Computed values

slab model of the orthorhombic Pca21 Hf0.5Zr0.5O2 (010) surface (free-standing, 6 cation layers), [001] polar axis, Hf and Zr on alternating atomic planes, HCl adsorbed on both surfaces at 2 per 27 Å² each; r2SCAN+rVV10 (remark: not checked against measurements); polar displacement at the film center normalized to the bulk value (along the bulk polar direction): 109 %; magnitude of the cation off-centring relative to the anions, parallel to the surface, at the centre of the film: 0.313 angstrom; absolute value of the out-of-plane polar displacement u_OOP (cations relative to anions, slab centre): 0.000 angstrom
slab model of the orthorhombic Pca21 HfO2 (011) surface (free-standing, 8 cation layers), c as the polar axis, 1 O removed from each side per 37 Å² cell, 2 Cl added for every O removed; r2SCAN+rVV10 (remark: not checked against measurements; it may have no barrier to the lower form; only metastable); polar displacement at the film center normalized to the bulk value (along the bulk polar direction): 46 %; magnitude of the cation off-centring relative to the anions, parallel to the surface, at the centre of the film: 0.130 angstrom; u_cation − u_anion at the slab center, projected on the normal pointing to the positive face: 0.057 angstrom
slab model of the orthorhombic Pca21 ZrO2 (011) surface (free-standing, 8 cation layers), polar axis along c, 2 H2O adsorbed on each surface and 1 H⁺ transferred from the positive to the negative surface per 38 Å² cell; r2SCAN+rVV10 (remark: not checked against measurements); polar displacement at the film center normalized to the bulk value (along the bulk polar direction): 105 %; magnitude of the cation off-centring relative to the anions, parallel to the surface, at the centre of the film: 0.207 angstrom; u_cation − u_anion at the slab center, projected on the normal pointing to the positive face: 0.223 angstrom